| compound | space group | case | theory | result |
|---|---|---|---|---|
| Cu₂NiFe | P4mm, No. 99 | - | optPBE-vdW | E_f 0.03 eV atom⁻¹ |
| Co₄HfGe₆ | I-42m, No. 121 | uniaxial [110] strain of +1%, laterally clamped | PBEsol | density of states within about 0.4 eV of the Fermi energy 0.529 states/eV per atom; strain-induced change in total energy 0.788 meV atom⁻¹; uniaxial stress (tension positive) 2.022 GPa |
| GaRh₃C | Pm-3m, No. 221 | - | SOGGA | E_f -0.16 eV atom⁻¹ |
| Ba4BiO6 | R-3c | +2.4% biaxial strain in the (10-10) plane, other dimensions held | r2SCAN | density of states within about 0.4 eV of the Fermi energy 0.235 states/eV per atom; strain-induced change in total energy 12.35 meV atom⁻¹; ⟨σ_∥⟩ (tension positive) 4.018 GPa |
| LiHfRhGe | F-43m | - | r2SCAN | m_e* 0.59 m_0 |
| V₂Al₂BaO₈ | P-3, No. 147 | - | SCAN | maximum atom-resolved spin moment 0.981 μB |
| InGa3AsBi3 | Amm2 | on the lattice of InGa3AsSb3 | r2SCAN | mean nearest-neighbour distance 2.568 Å; mean bond length between the Bi site and its 4 nearest neighbours 2.694 Å |
| M'-TaLuO₄ | P2/c, No. 13 | (100) in-plane biaxial strain of -2% | r2SCAN | reciprocal of the direction-averaged inverse hole effective mass 1.835 m_0; strain-induced change in total energy 9.786 meV atom⁻¹; ⟨σ_∥⟩ (tension positive) -6.035 GPa |